Calculated properties

the reaction TiBr4* + SiI3* → TiBr3* + SiBrI3* on Si-terminated TiSi(210) (axes b < c < a) by harmonic transition-state theory on r2SCAN+rVV10//rev-vdW-DF2 (remark: the same calculation in rev-vdW-DF2 missed its lab check on barriers; an adsorbate has partly split; close to its periodic image, so may depend on the cell's size; a lower path, on which other bonds change too, may exist; a much lower path may exist; no saddle was found on the path) -> log10 of the site-normalized forward rate constant in s⁻¹ at unit coverages, 200 °C -4.4, log10 of the site-normalized forward rate constant in s⁻¹ at unit coverages, 300 °C -1.3, log10 of the site-normalized forward rate constant in s⁻¹ at unit coverages, 400 °C 0.9, 300 °C reverse rate constant per site at unit coverages, log10(k/s⁻¹) 1.0
AlH$_{3}$* → AlH$_{2}$* + H* on Al/Ir-terminated IrAl(110) by harmonic transition-state theory on rev-vdW-DF2 (remark: this method missed its lab check on barriers; a bond is so stretched that an adsorbate may be little more than its pieces) -> log10 k$_{fwd}$ (s⁻¹) at 200 °C 12.3, log10 k$_{fwd}$ (s⁻¹) at 300 °C 12.5, log10 k$_{fwd}$ (s⁻¹) at 400 °C 12.6, 300 °C reverse rate constant per site at unit coverages, log10(k/s⁻¹) 10.1
splitting of Al(C$_{2}$H$_{5}$)(CH$_{3}$)* into Al(C$_{2}$H$_{5}$)* and CH$_{3}$* on the Al$_{3}$Ta(110) surface with aluminum as the outermost layer by harmonic transition-state theory on RPBE//rev-vdW-DF2 (remark: the saddle has no imaginary mode on a rigid slab) -> log10 k$_{fwd}$ (s⁻¹) at 200 °C 8.5, log10 k$_{fwd}$ (s⁻¹) at 300 °C 9.1, log10 k$_{fwd}$ (s⁻¹) at 400 °C 9.5, 300 °C reverse rate constant per site at unit coverages, log10(k/s⁻¹) 10.0
the reaction Ru(acac)2(CO)2* + H* → Ru(acac)(CO)2* + Hacac* on Ru(10-15), Hacac: acetylacetone (enol), acac: acetylacetonate by harmonic transition-state theory on r2SCAN+rVV10//rev-vdW-DF2 (remark: the same calculation in rev-vdW-DF2 missed its lab check on barriers; a lower path, on which other bonds change too, may exist; only an estimate, as no saddle converged) -> log10 of the site-normalized forward rate constant in s⁻¹ at unit coverages, 200 °C 7.9, log10 of the site-normalized forward rate constant in s⁻¹ at unit coverages, 300 °C 9.0, log10 of the site-normalized forward rate constant in s⁻¹ at unit coverages, 400 °C 9.9, 300 °C reverse rate constant per site at unit coverages, log10(k/s⁻¹) -10.6